{"formula": "Mg2AuAlTe4", "sg": "I-42m, No. 121", "xc": "DFT (PBEsol)", "directional harmonic mean hole mass ⟨1/mh*⟩⁻¹ [m₀]": 0.319, "GH [GPa]": 14.38, "aggregate Young's modulus Y (VRH) [GPa]": 39.01, "C11 [GPa]": 57.35, "C12 [GPa]": 39.96}
{"formula": "PbGe3SSe3", "sg": "Cm, No. 8", "case": "uniaxial [010] strain of -0.75%", "xc": "r2SCAN+rVV10", "strain energy per atom [meV atom⁻¹]": 0.247, "uniaxial tensile stress (negative in compression) [GPa]": -0.433}
{"formula": "Mg4SnSe5", "sg": "R-3m, No. 166", "case": "applied [0001]–[11-20] shear of +3.38%", "xc": "r2SCAN meta-GGA", "⟨dNN⟩ [angstrom]": 2.732, "shortest Sn–X distance (X in the first shell) [angstrom]": 2.950, "maximum distance from Sn to its first-shell neighbors [angstrom]": 3.019}
{"formula": "FeIr2Ge", "sg": "Fm-3m, No. 225", "xc": "LDA (VWN)", "density of states N(E) averaged over approximately EF ± 0.2 eV [states/eV per atom]": 1.472, "⟨vF⟩ [10⁵ m/s]": 1.956, "electron spin polarization in an energy window around EF [%]": -66.48, "largest on-site spin moment [μ_B]": 2.836}